Al$_{3}$NiRhIr (P3m1), neutral Ni-site vacancy, 36 atoms/cell by r²SCAN => density of states N(E) averaged over approximately E$_{F}$ ± 0.4 eV 0.414 states/eV per atom
SnGaRu$_{2}$Sc$_{4}$ (R$\bar{3}$m), neutral Sc on the Ga site, 32 atoms/cell by GGA-PBEsol => density of states N(E) averaged over approximately E$_{F}$ ± 0.4 eV 0.682 states/eV per atom
NiZr$_{2}$Ge$_{2}$ (C2/m), Co on the Ni site, substituted fraction x = 1/6 by GGA-PBEsol => density of states N(E) averaged over approximately E$_{F}$ ± 0.4 eV 0.532 states/eV per atom
Bi$_{2}$GaZr$_{6}$ (P$\bar{6}$2m), neutral Zr-site vacancy (12-fold site), 27 atoms/cell by HSE => density of states N(E) averaged over approximately E$_{F}$ ± 0.4 eV 0.523 states/eV per atom
BiIn$_{7}$Au$_{4}$ (P$\bar{4}$3m), neutral In-site vacancy (site 3 of 3), 24 atoms/cell by GGA-PBEsol => density of states N(E) averaged over approximately E$_{F}$ ± 0.4 eV 0.354 states/eV per atom
In$_{3}$Zn$_{3}$Sc$_{2}$ (Pmmm), Nb on the Sc site, dopant: Nb, 12.5% by GGA-PBEsol => density of states N(E) averaged over approximately E$_{F}$ ± 0.4 eV 0.418 states/eV per atom
Ta2V3Mo (R-3m) by r2SCAN-L => density of states N(E) averaged over approximately E$_{F}$ ± 0.4 eV 0.744 states/eV per atom
TaBa$_{5}$N$_{4}$F$_{2}$ (Cm), P on the N site (4-fold site), substituted fraction x = 1/12 by vdW-DF2 => density of states N(E) averaged over approximately E$_{F}$ ± 0.4 eV 0.277 states/eV per atom
AlSnS2 (R-3m), neutral Al-on-Sn antisite, 28-atom cell by vdW-DF-C09 => density of states N(E) averaged over approximately E$_{F}$ ± 0.4 eV 0.172 states/eV per atom
CaSn2 (R-3m), Cd substituting for Sn (6-fold site), 1 in 16 by GGA-PBEsol => density of states N(E) averaged over approximately E$_{F}$ ± 0.4 eV 0.196 states/eV per atom
Al$_{3}$Ag$_{5}$ (P$\bar{4}$m2), neutral B interstitial defect, 32 atoms/cell by r²SCAN => density of states N(E) averaged over approximately E$_{F}$ ± 0.4 eV 0.276 states/eV per atom
Cu$_{2}$Ca$_{2}$Sr (P4/mbm) by r²SCAN => density of states N(E) averaged over approximately E$_{F}$ ± 0.4 eV 0.678 states/eV per atom
BaCaPtAl (R3m), Au substituting for Pt, 14.3% Au by r²SCAN => density of states N(E) averaged over approximately E$_{F}$ ± 0.4 eV 0.872 states/eV per atom
Y2Ni3MnGe4 (C222) by r²SCAN (remark: not the ground state) => density of states N(E) averaged over approximately E$_{F}$ ± 0.4 eV 0.454 states/eV per atom, electron spin polarization in an energy window around E$_{F}$ -1.33 %, maximum local spin moment 3.707 μ_B
Sb$_{3}$Se$_{2}$ (R$\bar{3}$m), I on the Se site, substituted fraction x = 1/14 by r2SCAN+rVV10 => density of states N(E) averaged over approximately E$_{F}$ ± 0.4 eV 0.453 states/eV per atom
Ni$_{2}$B (I4/mcm), Fe on the Ni site, substituted fraction x = 1/16 by r2SCAN-L => density of states N(E) averaged over approximately E$_{F}$ ± 0.4 eV 0.657 states/eV per atom, electron spin polarization in an energy window around E$_{F}$ -10.44 %, total spin moment per cell 2.946 μ_B, maximum local spin moment 2.228 μ_B
Al$_{3}$RuTi$_{2}$ (P6$_{3}$/mmc), neutral Ti-site vacancy, 36 atoms/cell by HSE => density of states N(E) averaged over approximately E$_{F}$ ± 0.4 eV 0.461 states/eV per atom
PdMnTe$_{2}$ (R3m) by r2SCAN+rVV10 => density of states N(E) averaged over approximately E$_{F}$ ± 0.4 eV 0.483 states/eV per atom, electron spin polarization in an energy window around E$_{F}$ 25.76 %, maximum local spin moment 4.103 μ_B
MoCo5PtAl (Amm2), neutral Co vacancy (site 3 of 3), 32-atom cell by GGA-PBEsol => density of states N(E) averaged over approximately E$_{F}$ ± 0.4 eV 1.203 states/eV per atom, electron spin polarization in an energy window around E$_{F}$ -25.28 %, total spin moment per cell 12.81 μ_B, maximum local spin moment 0.938 μ_B
Sc3PdGa2 (P4/mmm) by rev-vdW-DF2 => density of states N(E) averaged over approximately E$_{F}$ ± 0.4 eV 0.612 states/eV per atom
hP16-WB3 (P63/mmc) by HSE03 => density of states N(E) averaged over approximately E$_{F}$ ± 0.4 eV 0.070 states/eV per atom
Nb$_{4}$Hf$_{2}$CN$_{5}$ (P3m1), neutral N on the C site, 48 atoms/cell by HSE => density of states N(E) averaged over approximately E$_{F}$ ± 0.4 eV 0.225 states/eV per atom
Y$_{2}$NO (R$\bar{3}$m) by MS-PBEl => density of states N(E) averaged over approximately E$_{F}$ ± 0.4 eV 0.242 states/eV per atom
MnSc$_{2}$Ge$_{2}$ (P4/mbm), Cu on the Mn site, substituted fraction x = 1/6 by GGA-PBEsol (remark: not the ground state) => density of states N(E) averaged over approximately E$_{F}$ ± 0.4 eV 0.744 states/eV per atom, electron spin polarization in an energy window around E$_{F}$ -27.03 %, total spin moment per cell 12.18 μ_B, maximum local spin moment 2.958 μ_B
Ca2Pt4AuSn3 (C222) by HISS => density of states N(E) averaged over approximately E$_{F}$ ± 0.4 eV 0.319 states/eV per atom
In$_{2}$Pd$_{7}$Sr$_{3}$ (R$\bar{3}$m), Ba on the Sr site (20-fold site), substituted fraction x = 1/12 by r2SCAN+SOC => density of states N(E) averaged over approximately E$_{F}$ ± 0.4 eV 0.415 states/eV per atom
CaNi4AsP2 (P4/mmm), S substituting for P, 1 in 8 by r²SCAN => density of states N(E) averaged over approximately E$_{F}$ ± 0.4 eV 0.604 states/eV per atom
CuPd$_{2}$Mg (P4/mmm), neutral B interstitial defect, 32 atoms/cell by HISS => density of states N(E) averaged over approximately E$_{F}$ ± 0.4 eV 0.185 states/eV per atom
Ni$_{8}$Pt$_{3}$Fe (P2/m), neutral Ni-site vacancy (site 1 of 5), 24 atoms/cell by HSE => density of states N(E) averaged over approximately E$_{F}$ ± 0.4 eV 0.369 states/eV per atom, electron spin polarization in an energy window around E$_{F}$ -44.96 %, total spin moment per cell 22.99 μ_B, maximum local spin moment 3.609 μ_B
YPd2Au8 (C2/m) by r2SCAN+rVV10+SOC => density of states N(E) averaged over approximately E$_{F}$ ± 0.4 eV 0.379 states/eV per atom
Al$_{3}$AgMn$_{2}$ (P4/mmm) by mBEEF => density of states N(E) averaged over approximately E$_{F}$ ± 0.4 eV 0.423 states/eV per atom, electron spin polarization in an energy window around E$_{F}$ -12.31 %, maximum local spin moment 2.878 μ_B
NbHf$_{2}$C$_{3}$ (P$\bar{3}$m1), Zr on the Nb site, substituted fraction x = 1/4 by r2SCAN+rVV10+SOC => density of states N(E) averaged over approximately E$_{F}$ ± 0.4 eV 0.212 states/eV per atom